Crystal & Symmetry & System & Method & Remark & Result \\
\hline
vanadium cobalt nickel silicide V$_3$Co$_2$NiSi$_3$ & P3m1 & -0.8% uniaxial strain along [1-100] & r²SCAN & doubtful: the cells may differ in a second way, such as a distortion that only some of them made, so their differences needn't come from the stated change & N(E) within ~0.2 eV of E$_F$ 0.263 states/eV per atom; electron spin polarization in an energy window around E$_F$ 81.74 %; largest single-site spin moment (m$_{max}$) 0.786 μ_B; strain energy per atom -0.393 meV atom⁻¹; uniaxial stress (tension positive) -1.447 GPa \\
silver(I) tellurite & C2/m & -2% uniaxial strain along [100] & PBEsol & - & maximum distance from Ag to its first-shell neighbors 2.447 Å; average strain perpendicular to the loading direction 0.774 % \\